Computed values

1. Al$_{2}$BAs$_{3}$ (010) in Imm2, thickness t = 5.7 Å: HSE06 ionization energy 4.9 eV
2. Pd7Ag6 in R-3m, neutral Ag vacancy (16-fold site), 52-atom cell: PBEsol density of states within about 0.4 eV of the Fermi level 0.605 states/eV per atom